Simulation summary

oxygen vacancy with incorporated nitrogen near the interface between amorphous HfO2 and the amorphous In3GaZn2O8 beneath it, 0.5 Å into the a-In3GaZn2O8 from interface 2; TASK (remark: one site in one model; a metastable level in HSE06; the glass itself may hold the carrier; the same calculation in HSE06 missed its lab check); (+1/0) charge transition level above the VBM of amorphous In3GaZn2O8 1.08 eV